Computed values

aqueous Si-Br scission on post-halogen-etch Si (Si(SiH3)3-Br cluster) with F⁻ as the attacking species, 4 further explicit waters, etchant at 1 mol/L, associative path; PBE0-D3(BJ)/SMD//B3LYP-D4 (remark: this method missed its lab check; rough, as its top isn't a saddle); ΔG‡(25 °C, largest rise from reactants or any earlier minimum): 31.9 kJ/mol; log10 of the per-bond transition state theory rate in s⁻¹ at 25 °C in 1 M etchant: 7.2
reaction of the HF2⁻ anion with Ge(SiH3)(OH)2–SiH3 (model compound for SiGe) that cleaves the Ge–Si linkage in water, 6 further explicit waters, etchant at 1 mol/L, associative path; PBE0-D3(BJ)/SMD//B3LYP-D4 (remark: this method missed its lab check; ωB97M-V's barriers for Ge and SiGe are far above those from measured etch rates); ΔG‡(25 °C, largest rise from reactants or any earlier minimum): 131.0 kJ/mol; log10 of the per-bond transition state theory rate in s⁻¹ at 25 °C in 1 M etchant: -10.2
Si-Si bond cleavage in SiH(SiH3)2-SiH3 (a cluster model of silicon) by OH⁻ in aqueous solution, 1 further explicit water, etchant at 1 mol/L, associative path; ωB97M-V/SMD//B3LYP-D4 (remark: this method missed its lab check; with so few waters the barrier may be far off); ΔG‡(25 °C, largest rise from reactants or any earlier minimum): 32.1 kJ/mol; log10 of the per-bond transition state theory rate in s⁻¹ at 25 °C in 1 M etchant: 7.2; per-bond log_10(k_TST/L mol⁻¹ s⁻¹) at 25 °C in the dilute limit: 7.2
the aqueous cleavage of the Ge-Si bond of Ge(SiH3)3-SiH3 (a cluster model of SiGe) by F⁻ with NH4⁺, 3 further explicit waters, etchant at 1 mol/L, its parts already together, an alternative to the lowest path found, direct path with no adduct; PBE0-D3(BJ)/SMD//B3LYP-D4 (remark: this method missed its lab check; ωB97M-V's barriers for Ge and SiGe are far above those from measured etch rates); ΔG‡(25 °C, largest rise from reactants or any earlier minimum): 200.4 kJ/mol
Si-C bond-breaking step in wet etching of low-k OSG (modeled by the Si(OSiH3)2(OH)-CH3 cluster) by HF plus H3O⁺ in water, 3 further explicit waters, etchant at 1 mol/L, its parts already together, an alternative to the lowest path found, associative path; r²SCAN-D4/SMD//B3LYP-D4 (remark: this method missed its lab check); ΔG‡(25 °C, largest rise from reactants or any earlier minimum): 156.3 kJ/mol
breaking of the Si-Si bond by HF in aqueous solution (SiGe modeled as the cluster SiF3-Si(SiH3)(GeH3)2), 3 further explicit waters, etchant at 1 mol/L, associative path; ωB97M-V/SMD//B3LYP-D4 (remark: this method missed its lab check; B3LYP-D4 and ωB97M-V disagree, so the saddle may be misplaced; a lower path may exist); ΔG‡(25 °C, largest rise from reactants or any earlier minimum): 83.3 kJ/mol; log10 of the per-bond transition state theory rate in s⁻¹ at 25 °C in 1 M etchant: -1.8; per-bond log_10(k_TST/L mol⁻¹ s⁻¹) at 25 °C in the dilute limit: -1.8
reaction of the OH⁻ anion with AlCl2(H2O)–AsH2 (model compound for AlAs) that cleaves the Al–As linkage in water, 3 further explicit waters, etchant at 1 mol/L, an alternative to the lowest path found, hydrolysis; ωB97M-V/SMD//B3LYP-D4 (remark: this method missed its lab check; the metal has fewer neighbors than in many solids, so may react far more easily than its film; the metal may hold too few waters; ωB97M-V's barriers on metals are below measured ones); ΔG‡(25 °C, largest rise from reactants or any earlier minimum): 59.3 kJ/mol
H2PO4⁻-mediated Si–N bond breaking in the Si(NH2)F2-NHSiH3 cluster model of silicon nitride in water, 3 further explicit waters, etchant at 1 mol/L, an alternative to the lowest path found, associative path; LC-ωPBE-D3(BJ)/SMD//B3LYP-D4 (remark: this method missed its lab check; the vibrations don't confirm a saddle; ωB97M-V's Si-N barriers are far below those from measured etch rates); ΔG‡(25 °C, largest rise from reactants or any earlier minimum): 37.6 kJ/mol
cleavage by HF with HCl of the Si–O bond of Si(NH2)3–OSiH3, a silicon oxynitride cluster, in aqueous medium, 3 further explicit waters, etchant at 1 mol/L, its parts already together, associative path; LC-ωPBE-D3(BJ)/SMD//B3LYP-D4 (remark: this method missed its lab check; probably overstates the barrier, as another protonated group would leave first); Δ‡G at 25 °C (greatest increase from the reactants or any preceding local minimum, counting those off the path): 103.3 kJ/mol; decadic logarithm of the Eyring–Polanyi rate per bond in s⁻¹ at 25 °C with the pre-formed etchant complex at 1 mol dm⁻³: -5.3
H3PO4-aided attack of water that breaks the Ge–Ge bond of the Ge cluster model Ge(GeH3)2(OH)-GeH3 in the aqueous phase, 3 further explicit waters, etchant at 1 mol/L, an alternative to the lowest path found, direct path with no adduct; PBE0-D3(BJ)/SMD//B3LYP-D4 (remark: this method missed its lab check; ωB97M-V's barriers for Ge and SiGe are far above those from measured etch rates); ΔG‡(25 °C, largest rise from reactants or any earlier minimum): 142.7 kJ/mol
the aqueous cleavage of the Si-Si bond of SiH(OH)-Si on an edge of a ten-atom cage cut from silicon and capped with H, as on a (100) face (a cluster model of silicon) by water (helped by NH3), 3 further explicit waters, etchant at 1 mol/L, an alternative to the lowest path found, associative path; ωB97M-V/C-PCM//B3LYP-D4 (remark: this method missed its lab check; the vibrations don't confirm a saddle); ΔG‡(25 °C, largest rise from reactants or any earlier minimum): 61.0 kJ/mol
the aqueous cleavage of the Ge-O bond of Ge(SiH3)3-OH (a cluster model of SiGe) by HF, 3 further explicit waters, etchant at 1 mol/L, direct path with no adduct; PBE0-D3(BJ)/SMD//B3LYP-D4 (remark: this method missed its lab check); ΔG‡(25 °C, largest rise from reactants or any earlier minimum): 68.5 kJ/mol; log10 of the per-bond transition state theory rate in s⁻¹ at 25 °C in 1 M etchant: 0.8
Si(OSiH3)(OH)2–OSiH3 + H3O⁺(aq) (Si–O acid hydrolysis, SiO2 cluster model), 1 further explicit water, etchant at 1 mol/L, associative path; ωB97M-V/SMD//B3LYP-D4 (remark: this method missed its lab check; with so few waters the barrier may be far off); ΔG‡(25 °C, largest rise from reactants or any earlier minimum): 78.8 kJ/mol; log10 of the per-bond transition state theory rate in s⁻¹ at 25 °C in 1 M etchant: -1.0; per-bond log_10(k_TST/L mol⁻¹ s⁻¹) at 25 °C in the dilute limit: -1.0
OH⁻-mediated Si–N bond breaking in the SiF3-N(SiH3)2 cluster model of silicon nitride in water, 2 further explicit waters, etchant at 1 mol/L, associative path; PBE0-D3(BJ)/SMD//B3LYP-D4 (remark: this method missed its lab check; ωB97M-V's Si-N barriers are far below those from measured etch rates); ΔG‡(25 °C, largest rise from reactants or any earlier minimum): 70.9 kJ/mol; log10 of the per-bond transition state theory rate in s⁻¹ at 25 °C in 1 M etchant: 0.4
aqueous cleavage of the Ga-O bond of Ga(OH)2(H2O)-OIn(OH)2(H2O) (a cluster model of an oxide of In, Ga, Zn or Sn, such as IGZO or ITO) by HF with H3O⁺, 3 further explicit waters, etchant at 1 mol/L, its parts already together, a path on which the metal first binds the new group; PBE0-D3(BJ)/SMD//B3LYP-D4 (remark: this method missed its lab check; the metal has fewer neighbors than in many solids, so may react far more easily than its film; the metal may hold too few waters; ωB97M-V's barriers on metals are below measured ones; forms with a further bridge, which can be much lower, were left out); ΔG‡(25 °C, largest rise from reactants or any earlier minimum): 35.0 kJ/mol; decadic logarithm of the Eyring–Polanyi rate per bond in s⁻¹ at 25 °C with the pre-formed etchant complex at 1 mol dm⁻³: 6.7
Si-Si bond oxidation of SiF3-Si(GeH3)3 (SiGe cluster model) by HO2⁻ in aqueous solution, 3 further explicit waters, etchant at 1 mol/L, multistep oxidation; ωB97M-V/SMD//B3LYP-D4 (remark: this method missed its lab check; another path, with a much lower barrier, may be taken instead); ΔG‡(25 °C, largest rise from reactants or any earlier minimum): 38.3 kJ/mol; log10 of the per-bond transition state theory rate in s⁻¹ at 25 °C in 1 M etchant: 6.1
Si(CH3)(OH)2–OSiH3 + HF (aqueous Si–O cleavage, low-k organosilicate cluster model), 2 further explicit waters, etchant at 1 mol/L, associative path; ωB97M-V/C-PCM//B3LYP-D4 (remark: this method missed its lab check); ΔG‡(25 °C, largest rise from reactants or any earlier minimum): 81.2 kJ/mol; log10 of the per-bond transition state theory rate in s⁻¹ at 25 °C in 1 M etchant: -1.4
the aqueous cleavage of the Si-O bond of SiF-O at a corner of the prism Si6O9, on the edge between its two triangles, whose other corners bear H (a cluster model of SiO2) by HF with H3O⁺, 3 further explicit waters, etchant at 1 mol/L, its parts already together, associative path; LC-ωPBE-D3(BJ)/SMD//B3LYP-D4 (remark: this method missed its lab check); ΔG‡(25 °C, largest rise from reactants or any earlier minimum): 69.2 kJ/mol; decadic logarithm of the Eyring–Polanyi rate per bond in s⁻¹ at 25 °C with the pre-formed etchant complex at 1 mol dm⁻³: 0.7
aqueous cleavage of the Sn-O bond of Sn(OH)3-OSn(OH)2CH3 (a cluster model of a tin-oxo resist) by acid hydrolysis with H3O⁺, 3 further explicit waters, etchant at 1 mol/L, hydrolysis; r²SCAN-D4/SMD//B3LYP-D4 (remark: this method missed its lab check; the metal has fewer neighbors than in many solids, so may react far more easily than its film; the metal may hold too few waters; ωB97M-V's barriers on metals are below measured ones; forms with a further bridge, which can be much lower, were left out); ΔG‡(25 °C, largest rise from reactants or any earlier minimum): 31.6 kJ/mol; log10 of the per-bond transition state theory rate in s⁻¹ at 25 °C in 1 M etchant: 7.3